{"compound": "Cu2Ni3Co", "space_group": "P-3m1, no. 164", "system": "(0001) facet, t_film = 18.2 Å", "method": "hybrid DFT (HSE06)", "remark": "doubtful: it includes the strain energy of another functional's geometry", "surface energy [J/m2]": 1.38}
{"compound": "Fe2ErB2", "space_group": "I4/mmm, no. 139", "system": "(100) facet, t_film = 7.1 Å", "method": "MACE-MPA-0 (machine-learned potential)", "surface energy [J/m2]": 2.21}
{"compound": "SrBiO3", "space_group": "R-3", "system": "(11-20) surface, 12.2 Å film", "method": "r²SCAN+D3(BJ)-ATM", "surface energy [J/m2]": 0.71}
{"compound": "Rh3Pu", "space_group": "Pm-3m, no. 221", "system": "(111) facet, t_film = 11.4 Å", "method": "MACE-MPA-0 (machine-learned potential)", "surface energy [J/m2]": 1.55}
{"compound": "AuMgSr", "space_group": "Pnma, no. 62", "system": "(001) facet, t_film = 4.5 Å", "method": "MS1", "remark": "doubtful: it includes the strain energy of another functional's geometry", "surface energy [J/m2]": 0.60}
{"compound": "InAgPdHf", "space_group": "F-43m, no. 216", "system": "(110) facet, t_film = 11.6 Å", "method": "PET-OMAD-S (machine-learned potential)", "surface energy [J/m2]": 1.32}
{"compound": "Pd3Fe", "space_group": "R-3m, no. 166", "system": "(11-20) facet, t_film = 5.4 Å", "method": "DFT (LDA)", "remark": "doubtful: it includes the strain energy of another functional's geometry", "surface energy [J/m2]": 2.35}
{"compound": "Ga2Ni5Sb", "space_group": "I4/mmm, no. 139", "system": "(100) facet, t_film = 9.3 Å", "method": "DFT (LDA)", "remark": "doubtful: it includes the strain energy of another functional's geometry", "surface energy [J/m2]": 1.79}